{"compound": "monoclinic PbCd₄TeSe₄", "space_group": "No. 8", "method": "HSE", "remark": "doubtful: it includes the strain energy of another functional's geometry", "excess enthalpy over a mechanical mixture of Imm2 PbCd₄Te₅ and Imm2 PbCd₄Se₅ [meV atom⁻¹]": 2.48}
{"compound": "PbCd4Te4Se", "space_group": "Imm2", "method": "DFT-LDA", "remark": "doubtful: the cell and its end members may not have kept one structure", "excess enthalpy over a mechanical mixture of Imm2 PbCd₄Te₅ and Imm2 PbCd₄Se₅ [meV atom⁻¹]": -0.648}